With r2SCAN+rVV10, we obtain for polar orthorhombic (Pca21) ZrO₂ ((101)-oriented film, +3% biaxial strain) a mean Born effective charge of Zr of 5.38 e and a mean Born effective charge of O of -2.69 e.